r²SCAN+rVV10 predicts that the band of the bend of OH bonded to Si (mixed with the rock of CH3 bonded to N; antisymmetric N-C stretch of CH3 bonded to N; the higher in wavenumber of 2 such; one mode per cell) at the reacting site before the step O-H* + O-SiMe2(NMe2)* → (O)2SiMe2* + HNMe2 (earlier: SiMe2(NMe2)2 binds at O-H and loses NMe2 as HNMe2) on amorphous SiO2 with 4.1 OH per nm² (1.5 nm² cell) (remark: such values missed their lab check in r2SCAN+rVV10; one small patch, and a learned potential made the glass) has a vibrational frequency in the harmonic approximation of 1143 cm^-1.